Calculated properties

Calculations on a Ga atom (bonded to 4 O; 3.35 Å from the defect) at an O vacancy holding one H (charge -1; as H on metal; the missing O was bonded to 2 In, 1 Ga and 1 Zn; nearest metals In at 1.3 Å, In at 2.1 Å, Ga at 2.3 Å, Zn at 2.7 Å and Ga at 3.4 Å) in amorphous phase of InGaZnO₄ (3 K/ps quench) with LAK on r2SCAN geometries (remark: such values missed their lab check; a learned potential made the glass; metals trap two of the electrons, and in HSE06 such forms are almost never as stable as charge +1) yield a ⁷¹Ga quadrupole coupling C_Q (eQV_zz/h) of -21.0 MHz.

Calculations on a Ga atom (bonded to 5 O; 3.06 Å from the defect) at interstitial H (charge -1; as a hydroxyl; nearest metals Ga at 2.6 Å, Ga at 2.6 Å, Ga at 2.8 Å, Ga at 2.9 Å and Ga at 3.1 Å) in Ga₂O₃ (amorphous) with HSE06 on r2SCAN geometries (remark: such values missed their lab check; a learned potential made the glass; metals trap two of the electrons, and in HSE06 such forms are almost never as stable as charge +1; includes a lasting rearrangement of the glass) yield a ⁷¹Ga quadrupole coupling C_Q (eQV_zz/h) of -17.6 MHz.

Calculations on a Ga atom (bonded to 4 O at 1.83 to 1.87 Å) in amorphous oxide with a metal composition of In:Ga:Zn = 2:1:1 (defect-free quenched configuration #2) with r2SCAN with semicore states (remark: such values missed their lab check; a learned potential made the glass) yield a ⁷¹Ga quadrupole coupling C_Q (eQV_zz/h) of -12.4 MHz.